Formula; Symmetry; System; Functional; Work function [eV]
La2SbN; P4/nmm; (001)-oriented surface; r2SCAN+rVV10; 3.65